DFT results

CoLi$_2$Na$_2$O$_6$Te (C2, No. 5) / hybrid DFT (HSE06) / calculated direct gap E$_g$^dir: 3.63 eV / calculated energy gap including spin-orbit interaction: 3.60 eV
Br$_4$IIn$_5$ (C2/m, No. 12) / hybrid DFT (HSE06) / calculated direct gap E$_g$^dir: 1.27 eV / calculated energy gap including spin-orbit interaction: 1.21 eV / calculated SOC-corrected minimum direct gap: 1.22 eV
CuU2Si2O10(OH)2·6H2O (P-1) / r2SCAN+U / calculated direct gap E$_g$^dir: 2.51 eV / calculated energy gap including spin-orbit interaction: 2.16 eV
lithium orthoantimonate (P2/c, No. 13) / DFT (r2SCAN) / calculated direct gap E$_g$^dir: 4.14 eV / calculated energy gap including spin-orbit interaction: 4.10 eV